{"compound": "Ti₃TaW₄(100) surface", "space_group": "No. 35", "system": "film 7.9 angstroms in thickness", "method": "HSE", "vacuum work function [eV]": 3.81}
{"compound": "CuIn(100) surface", "space_group": "No. 87", "system": "film 14.1 angstroms in thickness", "method": "HISS", "vacuum work function [eV]": 4.22}
{"compound": "Y₃PdAg₂(112̄0) surface", "space_group": "No. 164", "system": "film 10.0 angstroms in thickness", "method": "HSE", "vacuum work function [eV]": 3.19}
{"compound": "MgY2Rh3", "space_group": "P-3m1", "system": "(10-10) surface, 4.0 Å film", "method": "r²SCAN", "vacuum work function [eV]": 3.02}
{"compound": "PtAg", "space_group": "P4/nmm", "system": "(110) surface, 5.9 Å film", "method": "mBEEF", "vacuum work function [eV]": 4.88}
{"compound": "SrPdSi(001) surface", "space_group": "No. 198", "system": "film 6.5 angstroms in thickness", "method": "SCAN+rVV10", "vacuum work function [eV]": 3.38}
{"compound": "Ag₄CuAl₃(110) surface", "space_group": "No. 10", "system": "film 9.8 angstroms in thickness", "method": "r²SCAN", "vacuum work function [eV]": 4.56}
{"compound": "In8Se", "system": "(100) film, about 11 Å thick, with Al for the outermost In", "method": "r²SCAN", "remark": "doubtful", "vacuum work function [eV]": 4.18}
{"compound": "RuRhTe₄(010) surface", "space_group": "No. 14", "system": "film 12.8 angstroms in thickness", "method": "DFT-LDA", "vacuum work function [eV]": 4.77}
{"compound": "Zr₂CrN₃(001) surface", "space_group": "No. 71", "system": "film 9.3 angstroms in thickness", "method": "r²SCAN", "vacuum work function [eV]": 3.30}
{"compound": "BaPtGa₃", "system": "film with its surfaces parallel to the (100) planes, roughly 11 Å in thickness, outermost Ga sites occupied by Ge", "method": "HSE12s", "vacuum work function [eV]": 3.74}
{"compound": "BaMg₂Au(112̄0) surface", "space_group": "No. 160", "system": "film 9.6 angstroms in thickness", "method": "r²SCAN", "vacuum work function [eV]": 2.88}
{"compound": "Sb₄Se₃Te₃(100) surface", "space_group": "No. 71", "system": "film 8.5 angstroms in thickness", "method": "HLE17", "remark": "doubtful", "vacuum work function [eV]": 5.67}
{"compound": "Co₃Si(101) surface", "space_group": "No. 140", "system": "film 8.0 angstroms in thickness", "method": "GGA-PBEsol", "vacuum work function [eV]": 4.94}
{"compound": "Y6As5Bi", "space_group": "C2/m", "system": "(010) surface, 18.6 Å film", "method": "r²SCAN", "vacuum work function [eV]": 3.69}
{"compound": "Ca₂PdAu", "system": "film with its surfaces parallel to the (010) planes, ≈9-Å-thick layer with the outermost Au substituted by Zn, indices in the ordered crystal's lattice basis", "method": "r²SCAN", "vacuum work function [eV]": 3.11}
{"compound": "PdAuSnBi", "space_group": "P3m1", "system": "(11-20) surface, 4.3 Å film", "method": "HSE", "vacuum work function [eV]": 4.03}
{"compound": "Hf₂Ir(100) surface", "space_group": "No. 139", "system": "film 4.9 angstroms in thickness", "method": "DFT-LDA", "vacuum work function [eV]": 3.63}
{"compound": "CoNi₄(110) surface", "space_group": "No. 87", "system": "film 11.6 angstroms in thickness", "method": "DFT-LDA", "vacuum work function [eV]": 4.83}
{"compound": "ZrCu₂Ga(101̄0) surface", "space_group": "No. 194", "system": "film 10.8 angstroms in thickness", "method": "r²SCAN", "vacuum work function [eV]": 3.57}
{"compound": "Co2Ni2Cu3", "space_group": "R-3m", "system": "(0001) surface, 14.3 Å film", "method": "r²SCAN", "vacuum work function [eV]": 4.73}
{"compound": "ScO", "space_group": "R-3m", "system": "(11-20) surface, 13.1 Å film", "method": "GGA-PBEsol", "vacuum work function [eV]": 2.72}
{"compound": "SrCuCrAs₂(100) surface", "space_group": "No. 119", "system": "film 6.0 angstroms in thickness", "method": "r²SCAN", "vacuum work function [eV]": 3.70}
{"compound": "AgCu5", "space_group": "Amm2", "system": "(010) surface, 3.9 Å film", "method": "GGA-PBEsol", "vacuum work function [eV]": 4.53}
{"compound": "YAuBi2", "system": "(101) film, about 8 Å thick ({112} on the underlying tetragonal axes), with Sb for the outermost Bi", "method": "HSE", "vacuum work function [eV]": 4.25}
{"compound": "molybdenum boron carbide(001) surface", "space_group": "No. 63", "system": "film 9.1 angstroms in thickness", "method": "r2SCAN+SOC", "vacuum work function [eV]": 4.38}
{"compound": "RuBiAs(010) surface", "space_group": "No. 14", "system": "film 9.7 angstroms in thickness", "method": "GGA-PBEsol", "vacuum work function [eV]": 4.44}
{"compound": "PdPb2", "system": "(100) film, about 14 Å thick, with Ge for the outermost Pb", "method": "HSE", "vacuum work function [eV]": 4.54}
{"compound": "ZrNbGa(100) surface", "space_group": "No. 129", "system": "film 5.7 angstroms in thickness", "method": "HSE", "vacuum work function [eV]": 3.58}
{"compound": "TiCuAl(112̄0) surface", "space_group": "No. 187", "system": "film 8.4 angstroms in thickness", "method": "r2SCAN+rVV10", "vacuum work function [eV]": 4.58}
{"compound": "TiAlNb2C4", "space_group": "C2/m", "system": "(010) surface, 4.6 Å film", "method": "HSE", "vacuum work function [eV]": 4.33}
{"compound": "Ta₂Ge(101) surface", "space_group": "No. 140", "system": "film 6.0 angstroms in thickness", "method": "HSE", "vacuum work function [eV]": 3.97}